At the DFT code (r2SCAN) level, GaAs grown in a hydrogen ambient (10^−1 bar, 475 °C, anion share 0.5) with Zn at a doping level of 10^19.6 cm⁻³ and given a post-growth anneal at 475 °C (remark: an upper limit) shows a log10 of the compensating charge per cm³ of 12.
According to VASP (PBEsol with hybrid band edges), SnS:Na (N_Na = 10^18.75 cm⁻³, T_growth = 350 °C, anion share = 1) (remark: an upper limit) has a log10 of the compensating charge per cm³ of 12.